Task: estimate the HSEsol result for a (110) slab of CaGaI$_{3}$ (calcium gallium iodide) in C2/m (19.4 Å film).
Answer: ionization energy 6.34 eV

Q: What does r²SCAN give for a (11$\bar{2}$0) slab of LiTbSe$_{2}$ (lithium terbium selenide) in R$\bar{3}$m (4.0 Å film)?
A: The ionization energy is 5.19 eV.

Q: What does PBEsol give for a (11$\bar{2}$0) slab of Sc$_{2}$Te$_{3}$ (scandium telluride) in R$\bar{3}$ (10.6 Å film)?
A: The ionization energy is 5.35 eV.

Task: estimate the r²SCAN result for wurtzite-derived Mg$_{2}$SbN$_{3}$ (100) in Cmc2$_{1}$ (5.1 Å film).
Answer: ionization energy 4.80 eV